Calculated properties

Compound  Space group  System  Functional  Remark  Result
4H-silicon carbide  -  (C_{i}–Ga_{Si}) defect complex, most stable configuration of each charge state  HSE  not checked against measurements  change in formation energy at a hydrostatic volume change of -1.5% (charge +1, Fermi level at the valence band top) 327 meV; change in formation energy at a hydrostatic volume change of +1.5% (charge +1, Fermi level at the valence band top) -320 meV; change in formation energy at -2% biaxial strain in the (001) plane (charge +1, Fermi level at the valence band top) 640 meV; change in formation energy at +2% biaxial strain in the (001) plane (charge +1, Fermi level at the valence band top) -515 meV; change in formation energy at -1% strain under uniaxial stress along [100] in the most favourable orientation (charge +1, Fermi level at the valence band top) 174 meV; change in formation energy at +1% strain under uniaxial stress along [100] in the most favourable orientation (charge +1, Fermi level at the valence band top) -87 meV
Ni(iPr-amd)2 adsorbed on Ni/Si-terminated NiSi(111) precovered with 3.9 Cl per nm²  -  1.54 nm² cell, iPr-amd: N,N'-diisopropylacetamidinate  RPBE//rev-vdW-DF2  the same calculation in rev-vdW-DF2 missed its lab check on clean surfaces; the surface itself rearranges; the layer rearranges into a higher form than its reference, and a lower one may exist; an adsorbed state may be short-lived; the search may have missed a lower arrangement of the layer; it binds differently on the clean surface  change in adsorption energy from the clean surface (positive if weaker) 2.02 eV
cubic boron arsenide  F-43m, no. 216  point defect Y_{B}, charge state +2, off-center Y, free-carrier scattering neglected, defect concentration 1×10²⁰ cm⁻³  HSE06 (partly with r²SCAN force constants) + T-matrix and Boltzmann transport  the same calculation in r2SCAN missed its lab check on dopants that give free carriers; rough, as its electronic state depends on the k-points; the force constants are rough  reduction of the lattice thermal conductivity at 300 K 95 %; added thermal resistivity at 300 K 11 m K/kW
single Mg_ad on Si(111) with all top-layer Si atoms singly F-terminated  -  -  r²SCAN+rVV10  this method missed its lab check on barriers; an idealized termination  hopping diffusion barrier in the easiest direction 0.226 eV
interstitial O near the interfaces of Hf0.5Zr0.5O2 on an interfacial SiO2 layer on Si(001)  -  1.9 Å into the amorphous Hf0.5Zr0.5O2 from interface 2, the first interface of SiO2 with Hf0.5Zr0.5O2, bonded to 2 Hf + 1 O at charge 0, bonded to 2 Hf + 1 Zr at charge -2  HSE  one site in one model; one charge is only metastable; this method missed its lab check  transition level above valence band of Si (0/-2) -1.30 eV; transition level below conduction band of Si (0/-2) 2.43 eV; transition level above valence band of amorphous SiO2 (0/-2) 2.17 eV; transition level below conduction band of amorphous SiO2 (0/-2) 5.30 eV; transition level above valence band of amorphous Hf0.5Zr0.5O2 (0/-2) 1.83 eV; transition level below conduction band of amorphous Hf0.5Zr0.5O2 (0/-2) 3.48 eV
α-alumina  R-3c, no. 167  (Si_{Al}–Ge_{Al}) defect complex, charge -1, spin 1/2, about C3 symmetry, nucleus: O with 3 Al at 1.80 to 1.87 Å and 1 Ge at 2.04 Å, 2.04 Å from the atom with the most spin, mean of 3 alike  HSE  this charge is never the stable one  principal ¹⁷O hyperfine value (smallest in size) -0.01 MHz; principal ¹⁷O hyperfine value (middle in size) 10.2 MHz; principal ¹⁷O hyperfine value (largest in size) 12.3 MHz; core-polarization part of the isotropic ¹⁷O hyperfine coupling 1.66 MHz
baddeleyite (zirconia)  -  point defect Co_{Zr}, charge -2, spin 3/2, about C1 symmetry, nucleus: O with 2 Zr at 1.97 to 2.09 Å and 1 Co at 2.06 Å, 2.06 Å from the atom with the most spin  PBEsol on HSE06 geometries  -  isotropic ¹⁷O hyperfine coupling a -14.3 MHz; axial ¹⁷O hyperfine coupling b (A∥ = a + 2b) -3.02 MHz; quadrupole coupling eQVzz/h of ¹⁷O 0.73 MHz; net spin on the atom (in its Voronoi cell) 0.066 electrons
the aqueous cleavage of the In-N bond of In(OH)F(H2O)-NHIn(OH)2(H2O) (a cluster model of InN) by HF with H3O⁺  -  3 further explicit waters, etchant at 1 mol/L, its parts already together, a path on which the metal first binds the new group  ωB97M-V/C-PCM//B3LYP-D4  this method missed its lab check; the metal has fewer neighbors than in many solids, so may react far more easily than its film; the metal may hold too few waters; ωB97M-V's barriers on metals are below measured ones; forms with a further bridge, which can be much lower, were left out  Gibbs energy barrier at 25 °C (largest rise from the reactants or any minimum reached first) 62.3 kJ/mol; log10 of the Eyring rate per bond in s⁻¹ (25 °C, 1 mol/L of preassociated etchant) 1.9
dissociation of adsorbed Al(CH3)2F into adsorbed Al(CH3)2 and F on Pt(111)  -  -  rev-vdW-DF2  the barrier may be far too high, as the path may not begin at the reactant's lowest pose; a reactant or product has no intact minimum  Al-F distance in the transition state (breaking bond) 3.02 Å; magnitude of the transition state's imaginary frequency (rigid slab) 11 cm-1; net Bader charge on the adsorbate in the transition state 0.82 e; zero-point correction to the forward barrier -0.04 eV
polar Pca2₁ HfO2 with cation-site Sc and anion-site H fractions of 6.25% and 3.12% respectively  -  unstressed, disorder represented by a single Hf30Sc2O62H2 quasirandom cell  r²SCAN+rVV10  -  effective coordination number of Sc 6.9; mean bond length of Sc 2.151 Å; effective coordination number of Hf 6.8; mean bond length of Hf 2.129 Å; effective coordination number of O 3.4; mean bond length of O 2.128 Å
hydroxylated anatase TiO2(001), with 4.7 terminal OH per nm²  -  surface O atom (bonded to H and 2 Ti; 1.1 Å below the adsorbate-free surface's top heavy atom) beside the adsorbed product of the step O-H* + TiCl4 → O-TiCl3* + HCl, coverage 0.78 per nm²  r²SCAN on r²SCAN+rVV10 geometries  the real surface's full reconstruction is left out; the product may have lower forms  Bader charge of O (ground state) -1.29 e; Bader charge of O (with the core hole, counting its charge) -0.83 e
Mg diffusion along the coincidence interface of Rh(111) with Al-terminated α-Al2O3(0001)  -  matched at 3:1 surface cells, rotated by 30°, Al2O3 strained by -2.2% and -2.2%  RPBE  the same calculation in r2SCAN missed its lab check; an idealized interface; the cell's two interfaces act on each other across the thin layer  energy of the substitutional Mg above the most stable state of Mg there 0.11 eV; energy of the pair of substitutional Mg and a vacancy on Rh sites above the most stable state of Mg there 0.00 eV; energy of the Mg interstitial or interstitialcy above the most stable state of Mg there 0.98 eV
Sn impurity at the coincidence interface of (111)-oriented Cu and (110)-oriented Mo  -  1 solute per 1.11 nm², 10:8 surface unit cell match, twist angle 5.3°, Mo strain 0.3% and -1.7%  GGA-PBEsol  not checked against measurements; an idealized interface, with no sites tried inside the Mo  segregation energy from a substitutional site in bulk Cu (negative if bound) (most stable site) -0.36 eV
gallium nitride  -  (V_{Ga}–S_{N}) defect complex, charge 0, spin 1, about C1 symmetry, nucleus: Ga with 4 N at 1.92 to 1.95 Å, 1.94 Å from the atom with the most spin  r²SCAN on HSE06 geometries  -  quadrupole coupling eQVzz/h of ⁶⁹Ga 11.6 MHz; net spin on the atom (in its Voronoi cell) -0.005 electrons
amorphous-phase GaF3  -  reaction Ga(HCOO)2* + F* + HCOOH(g) → Ga(HCOO)3* + HF(g) at a top Ga atom (originally bonded to 5 F), simulation cell with a 1.39 nm² cross-section parallel to the surface  HSE06-D3(BJ)//r²SCAN+rVV10  not checked against measurements; one site of one small amorphous model  reaction energy of the ligand's uptake 0.05 eV
gaseous propane (C3H8)  -  C atom (bonded to 3 H and C; one of 2 alike), single molecule in vacuum  CCSD(T) with a fixed core hole on r²SCAN+rVV10 geometries  -  core-level C 1s binding-energy shift (relative to C bonded to 4 H in gaseous CH4) -0.30 eV
rhombohedral LaAlO3  R-3c  vanadium (V, which isn't a vacancy) on Al's site, net spin 1 μB at charge +1 and 2 μB at charge 0  DD-r²SCAN  such values missed their lab check  emission width at 0 K (electron capture at charge +1) 0.57 eV
CH3O on the (110) surface of molybdenum precovered with 5.3 iodine atoms per nm²  -  1.12 nm² of surface per periodic cell  optB88-vdW//rev-vdW-DF2  the same calculation in rev-vdW-DF2 missed its lab check on clean surfaces; the layer rearranges into a higher form than its reference, and a lower one may exist  formation energy (against CH4(g), H2O(g) and H2(g)) -0.17 eV; change in adsorption energy from the clean surface (positive if weaker) 0.46 eV
periodically repeated stack of (100)-oriented TiO2 and SiO2 layers on a common anatase lattice  -  2 and 1 cation planes in turn, stress-free, space group P1, the ideal anatase cell's axes  GGA-PBEsol  the same calculation in PBEsol on the r2SCAN+rVV10 structure missed its lab check  optical permittivity along a 5.41; optical permittivity along b 5.50; optical permittivity along c 5.11
titanium diboride  P6/mmm, no. 191  AlB2-type phase, under pure shear stress on (0001) along [1-100]  r²SCAN  -  stiffness of the softest long-wavelength acoustic wave (at 24.5% shear strain) 50.6 GPa
freestanding (101)-oriented tetragonal HfO2 (P42/nmc) thin film with a thickness of 5 cation layers  -  3 adsorbed NH3 per face per 45 Å² surface unit cell, indices based on a 3.6 × 3.6 × 5.2 Å unit cell  LDA on r²SCAN+rVV10 geometries  not checked against measurements; the bare film is only metastable; it may have no barrier to the lower form; only metastable  energy change from the bare film (per NH3 taken up, negative if favorable) -1.357 eV
the gas-phase protolysis Al(CH3CH(CH3)O)(CH3)2 + CH3OH → Al(CH3CH(CH3)O)(CH3O)(CH3) + CH4  -  -  ωB97X-D3(BJ)  -  reaction entropy at 298 K and 1 bar -40.5 J/(mol K); zero-point contribution to the reaction enthalpy 1.7 kJ/mol
bixbyite indium oxide  -  point defect Ir_{In}, In site with 6 O ligands, mean bond length 2.18 Å, net spin moment 3 μB when the charge is +3 and 2 μB when it is +2  DD-r²SCAN  such barriers missed their lab check, and real ones can be far lower  Marcus capture barrier (electron capture at charge +3) 1.45 eV
amorphous Ga2O3  -  Ga atom (bonded to 4 O; 3.63 Å from the defect) at an O vacancy (charge 0; the missing O was bonded to 2 Ga; nearest metals Ga at 1.4 Å, Ga at 1.6 Å, Ga at 2.7 Å, Ga at 3.6 Å and Ga at 3.6 Å)  r²SCAN  such values missed their lab check; a learned potential made the glass  quadrupole coupling C_Q of ⁷¹Ga -12.1 MHz; field-gradient asymmetry η 0.72